* Ga₂O₃ in the amorphous phase, O atom (neighbours Ga at 1.87 Å (which has 5 O), Ga at 1.96 Å (5 O), Ga at 1.97 Å (5 O)), defect-free, quenched sample 2, 1 eV broadening, energy scale calibrated to ZnO's measured peak: r2SCAN with a full core hole (remark: not checked against measurements; a learned potential made the glass) O K-edge absorption cross section at the 1st of 4 peaks 1.40 Mb, cross section at the 2nd of 4 maxima in the O K-edge NEXAFS 0.76 Mb, maximum cross-section of the 3rd of 4 peaks in the O K-edge absorption spectrum 0.79 Mb, photoabsorption cross-section σ at O K-edge peak 4 of 4 0.49 Mb